Task: estimate the DFT-r2SCAN result for monoclinic Mn2Au4Pd3 intermetallic [#12] (remark: not the ground state).
Answer: mean distance from Mn to its 12 nearest neighbours 2.831 Å

Q: What does DFT-PBEsol give for monoclinic Mn7FePd6Ni2 intermetallic [#5] (remark: not the ground state)?
A: The mean distance from Mn to its 12 nearest neighbours is 2.696 Å and the mean distance from Fe to its 12 nearest neighbours is 2.685 Å.

Q: What does DFT-PBEsol give for orthorhombic Ti5Mn3In intermetallic [#44]?
A: The mean distance from Mn to its 12 nearest neighbours is 2.721 Å.

Q: What does DFT-PBEsol give for orthorhombic FeMn4CoPt4 intermetallic [#38]?
A: The mean distance from Mn to its 12 nearest neighbours is 2.672 Å.

Q: What does DFT-PBEsol give for orthorhombic Sc3MnCu2Pb3 intermetallic [#38]?
A: The mean distance from Mn to its 12 nearest neighbours is 3.041 Å.

Task: estimate the DFT-PBEsol result for tetragonal MnFeIr6 intermetallic [#123].
Answer: mean distance from Mn to its 12 nearest neighbours 2.653 Å and mean distance from Fe to its 12 nearest neighbours 2.669 Å